With r2SCAN, we obtain for the Ru-S complex formed by replacing two Cu atoms with one Ru and one S in cubic Cu (No. 225) (supercell of 108 sites, pair distance 2.30 Å, ideal sites 2.53 Å apart, 4 shared host neighbours) (remark: this method missed its lab check on indium's pairs in Cu and Ag) a binding energy (positive for attraction) of 0.193 eV.